First-principles data

SiO2 with an underlying Si3N4 layer, Si atom (bonded to 4 O at 1.58 to 1.80 Å; 2.7 Å from the defect's centre; 3.3 Å into the amorphous SiO2 from the interface) at an O vacancy (charge +2; 5.2 Å into the amorphous SiO2 from the interface) in a stack
functional: r²SCAN ΔSCF on HSE06 geometries
remark: atoms' shifts narrowly missed their lab check; one small model of the interface; the frozen core made Si's shifts 12% too large in test molecules; includes this model's interface dipole; not converged with the cell's size
core-level Si 2p binding-energy shift (relative to the mean line inside the amorphous Si3N4 without the defect): 3.30 eV

4H-SiC [P63mc], Al on Si's site next to B on C's site, 4H polytype, charge 0, on the C site with 4 Si at 1.89 Å and the Si site with 4 C at 1.89 to 1.90 Å, atom: Si with 3 C at 1.87 to 1.93 Å and 1 B at 1.93 Å, 1.9 Å from the defect
functional: r²SCAN ΔSCF
remark: such values missed their lab check; the frozen core may make Si's shifts 10 to 20% too large
core-level Si 2p binding-energy shift (relative to the same site in the perfect crystal): -0.50 eV
core-level Si 2p binding-energy shift (relative to the mean over Si's sites in the perfect crystal): -0.48 eV
initial-state part of the Si 2p shift (relative to the same site in the perfect crystal): -0.36 eV
final-state (screening) part of the Si 2p shift (relative to the same site in the perfect crystal): -0.14 eV

pseudomorphic Si0.5Ge0.5 on Si(001), Si atom (bonded to 2 Si at 2.35 to 2.48 Å and 1 Ge at 2.40 Å; 2.1 Å from the defect's centre; 6.3 Å into the Si0.5Ge0.5 from the interface) at a Ge vacancy (charge 0; 4.9 Å into the Si0.5Ge0.5 from the interface) in a stack
functional: r²SCAN ΔSCF on HSE06 geometries
remark: atoms' shifts narrowly missed their lab check; one small model of the interface; the frozen core made Si's shifts 12% too large in test molecules
core-level Si 2p binding-energy shift (relative to the mean line inside the Si0.5Ge0.5 without the defect): -0.08 eV

(001)Si/Si2N2O structure, Si atom (bonded to 1 O at 1.67 Å, 2 N at 1.73 to 1.77 Å and 1 Si at 2.36 Å; 1.3 Å from the defect's centre; 1.1 Å into the amorphous Si2N2O from the interface) at an O vacancy (charge 0; 0.5 Å into the amorphous Si2N2O from the interface) in a stack
functional: PBEsol ΔSCF on HSE06 geometries
remark: atoms' shifts narrowly missed their lab check; one small model of the interface; the frozen core made Si's shifts 12% too large in test molecules
core-level Si 2p binding-energy shift (relative to the same atom without the defect): -0.53 eV
initial-state part of the Si 2p shift (relative to the same atom without the defect): 0.02 eV
final-state (screening) part of the Si 2p shift (relative to the same atom without the defect): -0.55 eV

HfO2/SiO2/Si(110), Si atom (bonded to 4 O at 1.62 to 1.63 Å; 4.4 Å from the defect's centre; 1.1 Å into the amorphous SiO2 from the Si/SiO2 interface at the channel's lower face) at interstitial H (charge -1; 0.6 Å into the amorphous SiO2 from the SiO2/HfO2 interface nearest the channel's lower face) in a stack
functional: HSE06 ΔSCF
remark: atoms' shifts narrowly missed their lab check; one small model of the interface; the frozen core made Si's shifts 12% too large in test molecules; includes this model's interface dipole
core-level Si 2p binding-energy shift (relative to the mean line inside the Si without the defect): 3.12 eV

zinc-blende InP [F-43m], Si on In's site next to a vacancy of P, charge 0, atom: Si with 3 P at 2.34 to 2.35 Å, part of the defect
functional: PBEsol ΔSCF on r²SCAN geometries
remark: such values missed their lab check; one k-point can split like atoms by about 0.3 eV; the frozen core may make Si's shifts 10 to 20% too large
core-level Si 2p binding-energy shift (relative to Si on In's site at charge +1): -1.45 eV

Si-I, (Se_Si–Au_Si) defect complex, charge -1, atom: Si with 3 Si at 2.32 to 2.33 Å and 1 Au at 2.34 Å, 2.3 Å from the defect
functional: PBEsol ΔSCF on r²SCAN geometries
remark: such values missed their lab check; one k-point can split like atoms by about 0.3 eV; the frozen core may make Si's shifts 10 to 20% too large
core-level Si 2p binding-energy shift (relative to the perfect crystal): -0.96 eV

nitrided SiO2 film on the polar 4H-SiC surfaces, Si atom (bonded to 3 O at 1.60 to 1.62 Å and 1 N at 1.86 Å; 2.4 Å from the defect's centre; 2.6 Å into the amorphous SiO2 from the interface at the Si face (0001) of 4H-SiC) at interstitial H (charge +1; 1.4 Å into the amorphous SiO2 from the interface at the Si face (0001) of 4H-SiC) in a stack
functional: r²SCAN ΔSCF on HSE06 geometries
remark: atoms' shifts narrowly missed their lab check; one small model of the interface; the frozen core made Si's shifts 12% too large in test molecules
core-level Si 2p binding-energy shift (relative to the same atom without the defect): 1.12 eV

SiO2 on Si(110), Si atom (bonded to 1 O at 1.62 Å and 3 Si at 2.32 to 2.34 Å; bonded to the added O; 3.2 Å into the Si from the interface) at interstitial O (charge 0; 2.0 Å into the Si from the interface) in a stack
functional: r²SCAN ΔSCF on HSE06 geometries
remark: atoms' shifts narrowly missed their lab check; one small model of the interface; the frozen core made Si's shifts 12% too large in test molecules
core-level Si 2p binding-energy shift (relative to the mean line inside the Si without the defect): 0.72 eV

SiO2 on Si0.5Ge0.5(001) pseudomorphic to Si, Si atom (bonded to 1 O at 1.68 Å, 1 Ge at 2.40 Å and 1 Si at 2.41 Å; 1.4 Å from the defect's centre; 0.6 Å into the Si0.5Ge0.5 from the interface) at an O vacancy (charge 0; 0.2 Å into the Si0.5Ge0.5 from the interface) in a stack
functional: PBEsol ΔSCF on HSE06 geometries
remark: atoms' shifts narrowly missed their lab check; one small model of the interface; the alloy is an ordered stand-in; the frozen core made Si's shifts 12% too large in test molecules
core-level Si 2p binding-energy shift (relative to the same atom without the defect): -0.65 eV
initial-state part of the Si 2p shift (relative to the same atom without the defect): -0.10 eV
final-state (screening) part of the Si 2p shift (relative to the same atom without the defect): -0.55 eV

model 2 of an amorphous SiO2 film on amorphous InGaZnO4, Si atom (bonded to 3 O at 1.58 Å and 1 H at 1.61 Å; bonded to the added H; 5.1 Å into the amorphous SiO2 from the interface) at an O vacancy with added H (charge +1; 5.7 Å into the amorphous SiO2 from the interface) in a stack
functional: HSE06 ΔSCF
remark: atoms' shifts narrowly missed their lab check; one small model of the interface; the frozen core made Si's shifts 12% too large in test molecules
core-level Si 2p binding-energy shift (relative to the same atom without the defect): 1.49 eV

orthorhombic-phase (100) Hf0.5Zr0.5O2 on top of a-SiO2, Si atom (bonded to 4 O at 1.59 to 1.63 Å; 7.3 Å from the defect's centre; 0.6 Å into the amorphous SiO2 from the interface) at interstitial H (charge +1; 2.1 Å into the amorphous SiO2 from the interface) in a stack
functional: PBEsol ΔSCF on HSE06 geometries
remark: atoms' shifts narrowly missed their lab check; one small model of the interface; the alloy is an ordered stand-in; the frozen core made Si's shifts 12% too large in test molecules
core-level Si 2p binding-energy shift (relative to the same atom without the defect): 0.06 eV
initial-state part of the Si 2p shift (relative to the same atom without the defect): 0.07 eV
final-state (screening) part of the Si 2p shift (relative to the same atom without the defect): -0.01 eV

rhombohedral perovskite AlLaO3, (Si_Al–Hf_Al) defect complex, charge +2, atom: Si with 6 O at 1.78 to 1.82 Å, part of the defect
functional: PBEsol ΔSCF on r²SCAN geometries
remark: such values missed their lab check; the frozen core may make Si's shifts 10 to 20% too large
core-level Si 2p binding-energy shift (relative to Si on Al's site at charge +1): 0.07 eV

(001)Si/Si4O5N2 structure, Si atom (bonded to 3 O at 1.59 to 1.84 Å and 1 N at 1.67 Å; 2.8 Å from the defect's centre; 2.2 Å into the amorphous Si4O5N2 from the interface) at an O vacancy (charge +1; spin moment 1 μB; 4.7 Å into the amorphous Si4O5N2 from the interface) in a stack
functional: PBEsol ΔSCF on HSE06 geometries
remark: atoms' shifts narrowly missed their lab check; one small model of the interface; the mean of any spin-split line; atoms move off their sites; a bond of the stack has broken; the frozen core made Si's shifts 12% too large in test molecules
core-level Si 2p binding-energy shift (relative to the same atom without the defect): 0.75 eV

Al0.25Ga0.75N with Si3N4 films on its polar faces, Si atom (bonded to 2 N at 1.81 to 1.84 Å and 2 Si at 2.25 to 2.31 Å; 1.1 Å from the defect's centre; 3.7 Å into the amorphous Si3N4 from the interface at the N face (000-1) of Al0.25Ga0.75N) at an N vacancy (charge 0; spin moment 1 μB; 3.7 Å into the amorphous Si3N4 from the interface at the N face (000-1) of Al0.25Ga0.75N) in a stack
functional: r²SCAN ΔSCF on HSE06 geometries
remark: atoms' shifts narrowly missed their lab check; one small model of the interface; the mean of any spin-split line; the carrier is trapped on other atoms nearby; the frozen core made Si's shifts 12% too large in test molecules
core-level Si 2p binding-energy shift (relative to the mean line inside the amorphous Si3N4 without the defect): -1.12 eV

(111)Si/Si3N4 structure, Si atom (bonded to 4 N at 1.66 to 1.82 Å; 2.3 Å from the defect's centre; 4.6 Å into the amorphous Si3N4 from the interface) at interstitial H (charge +1; 3.3 Å into the amorphous Si3N4 from the interface) in a stack
functional: PBEsol ΔSCF on HSE06 geometries
remark: atoms' shifts narrowly missed their lab check; one small model of the interface; the frozen core made Si's shifts 12% too large in test molecules; includes this model's interface dipole
core-level Si 2p binding-energy shift (relative to the mean line inside the Si without the defect): 2.99 eV
initial-state part of the Si 2p shift (relative to the mean line inside the Si without the defect): 1.57 eV
final-state (screening) part of the Si 2p shift (relative to the mean line inside the Si without the defect): 1.42 eV

Hf0.5Zr0.5O2/SiO2/Si(001), Si atom (bonded to 3 O at 1.65 to 1.66 Å and 1 Si at 2.49 Å; 1.4 Å from the defect's centre; 2.8 Å into the amorphous SiO2 from the Si/SiO2 interface at the channel's lower face) at an O vacancy (charge 0; 1.7 Å into the amorphous SiO2 from the SiO2/Hf0.5Zr0.5O2 interface nearest the channel's lower face) in a stack
functional: PBEsol ΔSCF on HSE06 geometries
remark: atoms' shifts narrowly missed their lab check; one small model of the interface; a final state kept from drawing electrons into an empty level; the frozen core made Si's shifts 12% too large in test molecules; includes this model's interface dipole
core-level Si 2p binding-energy shift (relative to the mean line inside the Si without the defect): 3.33 eV
initial-state part of the Si 2p shift (relative to the mean line inside the Si without the defect): 2.03 eV
final-state (screening) part of the Si 2p shift (relative to the mean line inside the Si without the defect): 1.30 eV

beta-Si3N4, Pt_Si defect, charge -2, atom: Si with 4 N at 1.69 to 1.80 Å and 1 Pt at 2.42 Å, 2.4 Å from the defect
functional: r²SCAN ΔSCF
remark: such values missed their lab check; the ground state's spin is unsure; the frozen core may make Si's shifts 10 to 20% too large
core-level Si 2p binding-energy shift (relative to the perfect crystal): -1.62 eV
initial-state part of the Si 2p shift (relative to the perfect crystal): -1.39 eV
final-state (screening) part of the Si 2p shift (relative to the perfect crystal): -0.23 eV

SiO2 on Si0.75Ge0.25(110) pseudomorphic to Si, Si atom (bonded to 4 O at 1.58 to 1.76 Å; 2.4 Å from the defect's centre; 6.0 Å into the amorphous SiO2 from the other interface) at interstitial H (charge +1; 4.9 Å into the amorphous SiO2 from the interface) in a stack
functional: PBEsol ΔSCF on HSE06 geometries
remark: atoms' shifts narrowly missed their lab check; one small model of the interface; a final state kept from drawing electrons into an empty level; the frozen core made Si's shifts 12% too large in test molecules; includes this model's interface dipole
core-level Si 2p binding-energy shift (relative to the mean line inside the Si0.75Ge0.25 without the defect): 5.37 eV
initial-state part of the Si 2p shift (relative to the mean line inside the Si0.75Ge0.25 without the defect): 2.94 eV
final-state (screening) part of the Si 2p shift (relative to the mean line inside the Si0.75Ge0.25 without the defect): 2.43 eV

a-Al2O3/a-SiO2 stack, Si atom (bonded to 4 O at 1.59 to 1.64 Å; bonded to the added O; 1.8 Å into the amorphous SiO2 from the interface) at interstitial O (charge 0; 0.4 Å into the amorphous SiO2 from the interface) in a stack
functional: r²SCAN ΔSCF on HSE06 geometries
remark: atoms' shifts narrowly missed their lab check; one small model of the interface; includes a wider rearrangement of the stack; atoms move off their sites; a lower structure may be missing; the frozen core made Si's shifts 12% too large in test molecules
core-level Si 2p binding-energy shift (relative to the same atom without the defect): 0.32 eV

h-BN, (V_B–Si_B) defect complex, at the measured lattice, charge 0, atom: Si with 3 N at 1.78 to 1.85 Å and 1 B at 2.00 Å, part of the defect
functional: r²SCAN ΔSCF
remark: such values missed their lab check; the frozen core may make Si's shifts 10 to 20% too large
core-level Si 2p binding-energy shift (relative to Si on B's site at charge +1): -2.02 eV
initial-state part of the Si 2p shift (relative to Si on B's site at charge +1): -1.41 eV
final-state (screening) part of the Si 2p shift (relative to Si on B's site at charge +1): -0.61 eV

(001)Si/HfO2 structure, Si atom (bonded to 1 O at 1.68 Å and 2 Si at 2.41 Å; 2.2 Å from the defect's centre; 0.2 Å into the Si from the interface) at an O vacancy with added 2 H (charge +2; 1.4 Å into the amorphous HfO2 from the interface) in a stack
functional: HSE06 ΔSCF
remark: atoms' shifts narrowly missed their lab check; one small model of the interface; the passivant doesn't stay bonded at the defect; the frozen core made Si's shifts 12% too large in test molecules
core-level Si 2p binding-energy shift (relative to the mean line inside the Si without the defect): 1.33 eV

zircon-type HfSiO4, (P_Si–La_Hf) defect complex, charge -2, atom: Si with 4 O at 1.67 to 1.71 Å and 1 P at 2.30 Å, 2.3 Å from the defect
functional: PBEsol ΔSCF on r²SCAN geometries
remark: such values missed their lab check; the frozen core may make Si's shifts 10 to 20% too large
core-level Si 2p binding-energy shift (relative to the perfect crystal): -0.79 eV

ordered Hf0.5Zr0.5O2 [Pc], (Si_Hf–Al_Hf) defect complex, polar orthorhombic phase, Hf and Zr in alternate (001) planes, charge -1, atom: Si with 4 O at 1.64 to 1.69 Å, part of the defect
functional: r²SCAN ΔSCF
remark: such values missed their lab check; the frozen core may make Si's shifts 10 to 20% too large
core-level Si 2p binding-energy shift (relative to Si on Hf's site at charge 0): -0.44 eV
initial-state part of the Si 2p shift (relative to Si on Hf's site at charge 0): -0.43 eV
final-state (screening) part of the Si 2p shift (relative to Si on Hf's site at charge 0): -0.01 eV

(001)Si/Al2O3 structure, Si atom (bonded to 2 O at 1.70 to 1.80 Å and 2 Si at 2.41 to 2.44 Å; 0.0 Å from the defect's centre; 0.1 Å into the Si from the interface) at a Si dangling bond (backed by two Si and one O) (charge +1; 0.1 Å into the Si from the interface) in a stack
functional: PBEsol ΔSCF on HSE06 geometries
remark: atoms' shifts narrowly missed their lab check; one small model of the interface; the frozen core made Si's shifts 12% too large in test molecules
core-level Si 2p binding-energy shift (relative to the same atom without the defect): 1.74 eV
initial-state part of the Si 2p shift (relative to the same atom without the defect): 2.01 eV
final-state (screening) part of the Si 2p shift (relative to the same atom without the defect): -0.27 eV

Ge-I, (Si_Ge–Sb_Ge) defect complex, at the measured lattice, charge +1, atom: Si with 3 Ge at 2.40 Å and 1 Sb at 2.58 Å, part of the defect
functional: r²SCAN ΔSCF
remark: such values missed their lab check; one k-point can split like atoms by about 0.3 eV; the frozen core may make Si's shifts 10 to 20% too large
core-level Si 2p binding-energy shift (relative to Si on Ge's site at charge 0): 0.43 eV
initial-state part of the Si 2p shift (relative to Si on Ge's site at charge 0): 0.44 eV
final-state (screening) part of the Si 2p shift (relative to Si on Ge's site at charge 0): -0.01 eV

GaN with Si3N4 films on its polar faces, Si atom (bonded to 2 N at 1.76 to 1.77 Å and 2 Si at 2.41 to 2.48 Å; 1.8 Å from the defect's centre; 4.5 Å into the amorphous Si3N4 from the interface at the Ga face (0001) of GaN) at an N vacancy (charge -1; 5.1 Å into the amorphous Si3N4 from the interface at the Ga face (0001) of GaN) in a stack
functional: r²SCAN ΔSCF on HSE06 geometries
remark: atoms' shifts narrowly missed their lab check; one small model of the interface; includes a wider rearrangement of the stack; atoms move off their sites; a lower structure may be missing; the frozen core made Si's shifts 12% too large in test molecules
core-level Si 2p binding-energy shift (relative to the mean line inside the amorphous Si3N4 without the defect): -1.96 eV

monoclinic HfO2, (Y_Hf–Si_Hf) defect complex, charge -1, atom: Si with 4 O at 1.64 to 1.71 Å, part of the defect
functional: r²SCAN ΔSCF
remark: such values missed their lab check; the frozen core may make Si's shifts 10 to 20% too large
core-level Si 2p binding-energy shift (relative to Si on Hf's site at charge 0): -0.30 eV
initial-state part of the Si 2p shift (relative to Si on Hf's site at charge 0): -0.35 eV
final-state (screening) part of the Si 2p shift (relative to Si on Hf's site at charge 0): 0.05 eV

ZrSiO4 [I41/amd], vacancy of O next to a vacancy of O, charge -2, atom: Si with 3 O at 1.70 to 1.71 Å, 1.3 Å from the defect
functional: r²SCAN ΔSCF
remark: such values missed their lab check; the frozen core may make Si's shifts 10 to 20% too large
core-level Si 2p binding-energy shift (relative to the perfect crystal): -2.02 eV
initial-state part of the Si 2p shift (relative to the perfect crystal): -1.22 eV
final-state (screening) part of the Si 2p shift (relative to the perfect crystal): -0.80 eV

HfO2/SiO2/Si0.75Ge0.25(001) (channel strained to Si), Si atom (bonded to 1 O at 1.61 Å, 1 Cl at 2.06 Å and 2 Ge at 2.36 Å; bonded to the added Cl; 0.4 Å into the Si0.75Ge0.25 from the Si0.75Ge0.25/SiO2 interface at the channel's lower face) at a Si dangling bond (backed by two Ge and one O) with added Cl (charge 0; 0.5 Å into the amorphous SiO2 from the Si0.75Ge0.25/SiO2 interface at the channel's lower face) in a stack
functional: HSE06 ΔSCF
remark: atoms' shifts narrowly missed their lab check; one small model of the interface; the alloy is an ordered stand-in; the frozen core made Si's shifts 12% too large in test molecules
core-level Si 2p binding-energy shift (relative to the mean line inside the Si0.75Ge0.25 without the defect): 1.76 eV

HfO2/SiO2/Si0.5Ge0.5(001) (channel strained to Si), Si atom (bonded to 3 O at 1.61 to 1.66 Å and 1 Si at 2.50 Å; 1.2 Å from the defect's centre; 2.5 Å into the amorphous SiO2 from the Si0.5Ge0.5/SiO2 interface at the channel's upper face) at an O vacancy (charge 0; 2.3 Å into the amorphous SiO2 from the Si0.5Ge0.5/SiO2 interface at the channel's upper face) in a stack
functional: PBEsol ΔSCF on HSE06 geometries
remark: atoms' shifts narrowly missed their lab check; one small model of the interface; the alloy is an ordered stand-in; the frozen core made Si's shifts 12% too large in test molecules; includes this model's interface dipole
core-level Si 2p binding-energy shift (relative to the mean line inside the Si0.5Ge0.5 without the defect): 2.64 eV
initial-state part of the Si 2p shift (relative to the mean line inside the Si0.5Ge0.5 without the defect): 1.19 eV
final-state (screening) part of the Si 2p shift (relative to the mean line inside the Si0.5Ge0.5 without the defect): 1.45 eV

amorphous SiO2/monolayer MoS2 stack, Si atom (bonded to 3 O at 1.61 to 1.66 Å and 1 Si at 2.35 Å; 1.3 Å from the defect's centre; 2.0 Å into the amorphous SiO2 from the interface) at an O vacancy (charge 0; 1.8 Å into the amorphous SiO2 from the interface) in a stack
functional: PBEsol ΔSCF on HSE06+D3(BJ) geometries
remark: atoms' shifts narrowly missed their lab check; one small model of the interface; the frozen core made Si's shifts 12% too large in test molecules
core-level Si 2p binding-energy shift (relative to the same atom without the defect): -0.76 eV
initial-state part of the Si 2p shift (relative to the same atom without the defect): -0.33 eV
final-state (screening) part of the Si 2p shift (relative to the same atom without the defect): -0.43 eV